Calculated properties

formula; theory; remark; energy relative to the bulk wurtzite (P63mc) phase [meV per cation]
bulk body-centred tetragonal (P42/mnm) ZnO; PBEsol on r2SCAN+rVV10 geometries; not checked against measurements; 61.9